Q: What does DD-PBE0 on HSE06 geometries give for a nearest-neighbor Ti_Hf–Hᵢ pair in HfO₂ (hafnium oxide) (Pca2₁) (charge 0, spin 1/2, about C1 symmetry, nucleus: Hf with 7 O at 2.04 to 2.23 Å, 3.32 Å from the atom with the most spin) (remark: hardly checked against measurements for such a metal; the electron may be partly the host's own; the isotropic part lacks core polarization)?
A: The isotropic hyperfine coupling constant of ¹⁷⁷Hf is 7.07 MHz and the axial part (A∥ − A_iso)/2 of the ¹⁷⁷Hf hyperfine tensor is -0.16 MHz.

Task: estimate the r2SCAN+rVV10 result for the band of the O-H stretch of weakly hydrogen-bonded OH bonded to Si (the 2nd highest in wavenumber of 3 such; one mode per cell) at the reacting site after the step Hf-O-H* + TiCl4 → Hf-O-TiCl3* + HCl (earlier: HfCl4 binds at O-H and loses Cl as HCl, then H2O replaces the grafted group's Cl with OH, releasing HCl (three times)) on α-cristobalite SiO2(101) with 4.9 single silanols per nm² (1.6 nm² cell) (remark: not checked against measurements; the product may have lower forms).
Answer: infrared band strength per cell for out-of-plane polarisation 110 km/mol